Computed values

The reaction Ge-O + HF → Ge-F + H-O of one molecule with one Ge-O bond in GeO2 glass (attack on the Ge of an GeO4 unit at one 1.76 Å bond chosen for a low saddle point, leaving O shared by 2 Ge with a bridging angle of 110°) was studied in PBE0-D3(BJ) on r²SCAN+rVV10 geometries (remark: not checked against measurements; a learned potential made the glass; other bonds change too), where its energy of the molecule beside the bond before it reacts (relative to the free gas and the empty glass) equals -0.54 eV.
A nearest-neighbor In_Si–Te_Si pair in diamond cubic elemental silicon (in the q = +1 charge state) was studied in r2SCAN (remark: such values missed their lab check; one k-point can split like atoms by about 0.3 eV; the frozen core may make Si's shifts 10 to 20% too large), where its initial-state Si 2p binding-energy shift from the perfect crystal (mean over 3 atoms 3.1 Å from the defect's centre) equals -0.14 eV, its initial-state Si 2p binding-energy shift from the perfect crystal (mean over 3 atoms 3.3 Å from the defect's centre) equals 1.01 eV, its initial-state Si 2p binding-energy shift from the perfect crystal (mean over 5 atoms 4.1 Å from the defect's centre) equals 0.40 eV, its initial-state Si 2p binding-energy shift from the perfect crystal (mean over 3 atoms 4.8 Å from the defect's centre) equals 0.14 eV and its initial-state Si 2p binding-energy shift from the perfect crystal (mean over 3 atoms 5.1 Å from the defect's centre) equals 0.38 eV.
Within scalar-relativistic r²SCAN, the neon–titanium neutral-atom pair in isolation (unrestricted formalism, lowest electronic state obtained) is found to have a net number of unpaired spins (0.5 Å apart) of 2, a net number of unpaired spins (0.6 Å apart) of 2, a net number of unpaired spins (0.7 Å apart) of 2, a net number of unpaired spins (0.8 Å apart) of 2, a net number of unpaired spins (0.9 Å apart) of 2 and a net number of unpaired spins (1 Å apart) of 2.
the reactant complex of the gas-phase ligand exchange Pt(MeCp)(CH3)3 + AlCl3 → Pt(CH3)3Cl + Al(MeCp)Cl2 (spin singlet) was studied in ωB97X-D3(BJ), where its Al-C distance (bond that the reaction forms) equals 2.18 Å and its Al-C Mayer bond order (bond that the reaction forms) equals 0.52.